ordered Mg0.75Zn0.25Se (space group P-43m) by r2SCAN+rVV10 => volume per atom 25.1 Å³/atom
Ba3GeO5 (space group I4/mcm) by DD-r2SCANH with spin-orbit coupling => offset of the lowest direct gap above the band gap computed with DD-r²SCANH 0.00 eV
ordered InSb0.75P0.25 (space group Pmm2) by r2SCAN+rVV10 => E_form -0.21 eV atom⁻¹
Ag16Mg7SnGe8O32 (space group I-4) by DFT (r2SCAN) => mass per unit volume 5.78 g cm⁻³, energy above the lowest-energy combination of other phases 88 meV atom⁻¹, cohesive energy (E_coh) 4.26 eV atom⁻¹
Sr3AgO4 (space group Pm-3m) by DFT (r2SCAN) => mass per unit volume 5.62 g cm⁻³, energy above the lowest-energy combination of other phases 84 meV atom⁻¹, cohesive energy (E_coh) 4.68 eV atom⁻¹, total density of states (TDOS) at E_F 0.21 per eV per atom
PdSi64 (space group P-43m), (111)-oriented surface by DFT (r2SCAN) (remark: may be polar) => specific surface energy 1.61 J m-2
Ba5In2O2 (space group C2/m), (20-1) surface by r2SCAN+rVV10 => vacuum work function 2.43 eV
YZr3N4 (space group Cmmm), (021)-oriented surface by RPBE (remark: on (021), O next to Y, H to N) => dissociative chemisorption energy of H2O with fragments on neighbouring sites at the RPBE level -0.78 eV
CuMg2InS4 (space group Pmn21) by r2SCAN+rVV10 => net magnetic moment μ 0.00 Bohr magnetons per atom
Lu17Al6TaO36 (space group P1) by DFT (r2SCAN) => bulk modulus B_0 178 GPa
NdDy3 (space group P63/mmc) by r2SCAN+rVV10 => bulk modulus B_0 40 GPa
NaAg7Al8O16 (space group P-6m2) by hybrid DFT (HSE06) => calculated E_gap with SO coupling 2.96 eV, mass per unit volume 5.89 g cm⁻³, energy above the lowest-energy combination of other phases 36 meV atom⁻¹
Sr4Mg4ZnCo3(PO4)8 (space group P1) by r2SCAN+U => E_form -2.76 eV atom⁻¹
Au31GaS16 (space group R-3m), non-spin-polarized by B3LYP => volume per atom 26.7 Å³/atom
Zr2TaGe2 (space group P4/mbm) by DFT-PBEsol => weighted surface energy of the Wulff shape 2.139 J m-2, dominant facet family's share of the equilibrium crystal shape (ECS) area 43 %, Wulff shape flatness 1.02, Wulff shape elongation 1, sphericity of the equilibrium crystal shape 0.96, nanoparticle formation energy (size 5 nm) -0.501 eV atom⁻¹
C6O2F4 (space group P21/c) by r2SCAN+rVV10 => net magnetic moment μ 0.00 Bohr magnetons per atom